Simulation summary

SevenNet-0 (machine-learned potential) predicts that Ni<sub>2</sub>PtFe [P2/m] has a ΔE<sub>f</sub> of -0.04 eV atom⁻¹.
PW91 predicts that NiCuPt<sub>4</sub>Fe<sub>2</sub> [Pmma] (superlattice with 2/2 periodicity) (remark: doubtful: it includes the strain energy of another functional's geometry) has a ΔE<sub>f</sub> of -0.22 eV atom⁻¹.
LDA predicts that MgZnO2 [P4/mmm] has a ΔE<sub>f</sub> of -2.38 eV atom⁻¹.
PET-OMat-S (machine-learned potential) gives FeSb2 [Pnnm] a ΔE<sub>f</sub> of -0.03 eV atom⁻¹. Experiment gives it a formation enthalpy of -15.1 kJ/mol (298 K).
SCAN predicts that cubic Laves phase V<sub>2</sub>Hf (remark: doubtful: it includes the strain energy of another functional's geometry) has a ΔE<sub>f</sub> of 0.04 eV atom⁻¹.
r2SCAN+D3(BJ) predicts that AlAsS<sub>2</sub>Se<sub>2</sub> [P-4] (remark: doubtful: it includes the strain energy of another functional's geometry) has a ΔE<sub>f</sub> of -0.47 eV atom⁻¹.
PET-OMAD-S (machine-learned potential) gives Ti<sub>2</sub>Nb<sub>2</sub>Si<sub>3</sub>Pd [Pmmm] a ΔE<sub>f</sub> of -0.57 eV atom⁻¹.
PET-MAD-S 1.6 (machine-learned potential) gives ZrHfCN [P3m1] (superlattice with 3/3 periodicity) a ΔE<sub>f</sub> of -1.40 eV atom⁻¹.
SevenNet-l3i5 (machine-learned potential) predicts that GaInO<sub>3</sub> [R3c] has a ΔE<sub>f</sub> of -1.67 eV atom⁻¹.
WC gives a sheet of WTe2 (remark: doubtful: it includes the strain energy of another functional's geometry) a ΔE<sub>f</sub> of -0.07 eV atom⁻¹.
PBEsol gives calcite-type AlBO3 [R-3c] a ΔE<sub>f</sub> of -2.83 eV atom⁻¹.
PBE predicts that GaNb<sub>6</sub>Sb [Pm-3] (superlattice with 1/1 periodicity) has a ΔE<sub>f</sub> of -0.22 eV atom⁻¹.
PBEsol gives Hf3Zr3C2N2 [R3] (2 + 2 superlattice) a ΔE<sub>f</sub> of -1.17 eV atom⁻¹.
PBEsol predicts that SnIn<sub>3</sub>Cu<sub>2</sub>Au<sub>2</sub> [Pmm2] (remark: doubtful: it includes the strain energy of another functional's geometry) has a ΔE<sub>f</sub> of -0.09 eV atom⁻¹.
PBE predicts that Cd<sub>2</sub>STe [P3m1] (remark: doubtful: it includes the strain energy of another functional's geometry) has a ΔE<sub>f</sub> of -0.49 eV atom⁻¹.
PBE gives Ag2AuAs [Cmcm] a ΔE<sub>f</sub> of 0.03 eV atom⁻¹.